{"formula": "reduced-density amorphous InGaZnO4 (ρ = 4.75 g cm⁻³)", "case": "O atom (bonded to 1 In and 3 Zn; 3.04 Å from the defect) at an O vacancy (charge +2; the missing O was bonded to 1 Ga and 2 Zn; nearest metals Ga at 2.5 Å, Zn at 2.8 Å, Zn at 2.9 Å, In at 3.0 Å and Ga at 3.7 Å)", "xc": "HSE06 on r2SCAN geometries", "remark": "such values missed their lab check; a learned potential made the glass", "oxygen-17 quadrupolar coupling C_Q [MHz]": -2.82}